First-principles data

AgIn in C2/m, (001) in-plane biaxial strain of -1.5% / LDA / calculated band gap 0.00 eV